cyclo[C(CH2CH3)(SiH2)CHCHCHCH]* → EtCp* + SiH2* on Co/Si-terminated CoSi2(110) was studied in harmonic transition-state theory on r2SCAN+rVV10//rev-vdW-DF2 (remark: the same calculation in rev-vdW-DF2 missed its lab check on barriers), where its log10 of the forward rate constant in s⁻¹ (200 °C) equals 5.5, its log10 of the forward rate constant in s⁻¹ (300 °C) equals 7.1, its log10 of the forward rate constant in s⁻¹ (400 °C) equals 8.2 and its log10 of the backward rate constant in s⁻¹ (300 °C, per site at unit coverages) equals 3.8.
the cleavage of HCOOH* into COOH* and H* on the (111) face of rhodium predosed with 2.5 Me-amd per square nanometre (1.57 nm² cell, Me-amd: N,N'-dimethylacetamidinate) was studied in optB88-vdW//rev-vdW-DF2 (remark: the same calculation in rev-vdW-DF2 missed its lab check on clean surfaces' barriers; the barrier may be too high, as the path starts above the reactants' lowest state; any barrier to entering the layer is left out), where its energy of the transition state relative to the gas-phase reactant equals -0.52 eV.
Within DFT-r2SCAN, an N dangling bond bonded to three Ga, close to the interface of SiO2 on polar Al0.25Ga0.75N faces (1.0 Å into the Al0.25Ga0.75N from interface 2, the N face, (000-1), of Al0.25Ga0.75N against SiO2, total charge 0, reaction: N-H + H′2 → N-H′ + HH′) (remark: one path at one site in one model; not checked against measurements) is found to have an energy of the initial state relative to the neutral passivated site alone and H2 in the gas of -0.03 eV, an energy of the transition state relative to the neutral passivated site alone and H2 in the gas of 3.38 eV and an energy of the final state relative to the neutral passivated site alone and H2 in the gas of -0.03 eV.
Within HSE06 ΔSCF on r2SCAN+rVV10 geometries, a C atom (in C9H21O3Ti; bonded to 3 H and C; C-C 1.52 Å; one of 2 alike) of the adsorbed product of the step Ti(OiPr)4 → Ti(OiPr)3* + OiPr* on bare wurtzite ZnO(10-10) (coverage 0.75 per nm²) (remark: not checked against measurements; the product may have lower forms) is found to have a core-level C 1s binding-energy shift (relative to C bonded to 3 H and C in gaseous Ti(OiPr)4) of 0.64 eV.
Within DD-RSH-CAM, a Bi atom occupying a Te lattice site (Bi_{Te}) in ordered Mg0.75Cd0.25Te in P-43m, cubic (ordered phase of the alloy) is found to have a distance from the Bi atom to its nearest neighbour, Mg (charge 0) of 2.83 Å, a displacement of the Bi atom from the lattice site (charge 0) of 0.18 Å, a distance from the Bi atom to its nearest neighbour, Mg (charge -1) of 2.75 Å and a displacement of the Bi atom from the lattice site (charge -1) of 0.12 Å.
Within PBEsol ΔSCF on r2SCAN+rVV10 geometries, a C atom (bonded to 3 H and C) of adsorbed Pt(MeCp)Me3 (with a ligand detached from its metal) on clean AlN(10-10) slab (θ = 1.08 nm⁻²) (remark: not checked against measurements; partly dissociated, with a bond stretched by over 18%) is found to have a core-level C 1s binding-energy shift (relative to C bonded to 3 H and C in gaseous Pt(MeCp)Me3) of -0.75 eV.
the reaction Ir(C2H4)2(acac)* → Ir(C2H4)(acac)* + C2H4* on Ir(111) precovered with 7.4 O per nm² (1.61 nm² cell, acac: acetylacetonate) was studied in optB88-vdW//rev-vdW-DF2 (remark: the same calculation in rev-vdW-DF2 missed its lab check on clean surfaces' barriers; any barrier to entering the layer is left out), where its energy of the transition state relative to the gas-phase reactant equals -0.66 eV.
the gas-phase protolysis Sn(NH2)2Cl2 + NH3 → Sn(NH2)3Cl + HCl was studied in ωB97X-D3(BJ), where its reaction entropy at 298 K and 1 bar equals -3.4 J/(mol K) and its zero-point contribution to the reaction enthalpy equals -9.0 kJ/mol.
Within LAK on r2SCAN+rVV10 geometries, 2H-WSe2 (P63/mmc) with Te on 6.25% of the Se sites (2.0×10²¹ cm⁻³) (bulk layered crystal, periodic array of neutral dopants, at the undoped r2SCAN+rVV10 lattice, no spin-orbit coupling) (remark: not checked against measurements) is found to have a calculated band gap of the undoped host of 1.201 eV and a calculated gap between the doped cell's filled and empty bands (at the sampled k-points) of 1.146 eV.
The etch step (*Ge)(*GeH)GeF2 + HF(g) + HF(g) → (*GeH)GeF3 + *GeH + HF(g) (HF breaking the Ge-Ge back bond, with a second HF as the proton's relay; once the site has reacted with 1 HF) on Ge(110), with one H on each top Ge atom (1.36 nm² cell) was studied in r2SCAN+rVV10 (remark: not checked against measurements), where its co-adsorption energy of both molecules before reaction (negative if bound) equals -0.95 eV, its reaction energy (from the separated reactants to the separated products) equals -0.56 eV, its reaction energy (from the separated reactants to the adsorbed products, before desorption) equals -0.93 eV and its desorption energy of the gaseous product equals 0.38 eV.
Within DFT-HSE06, model 2 of the a-SiO2/a-InGaZnO4 interface with a nearby oxygen vacancy (in the amorphous InGaZnO4, 0.5 Å away from interface 2) (remark: one site in one model; one charge is only metastable; the glass itself may hold the carrier; the defect moves or rebonds away from this site; a lower structure may be missing; this method missed its lab check) is found to have a transition level above valence band of amorphous InGaZnO4 (+2/0) of 2.97 eV.
the reaction Ru(CH2CHCHCH2)(PhEt)* → Ru(CH2CHCHCH2)* + PhEt* on Ru(0001) precovered with 7.5 NH per nm² (1.59 nm² cell, PhEt: ethylbenzene) was studied in RPBE//rev-vdW-DF2 (remark: an adsorbate's ring lies on the surface, and has nearly left its metal; the layer has a lower arrangement that the search missed; the saddle has no imaginary mode on a rigid slab; the reactant is unbound in this method, so this means little; the top lies below the separated reactants or products), where its activation barrier from the adsorbed reactant equals -0.06 eV.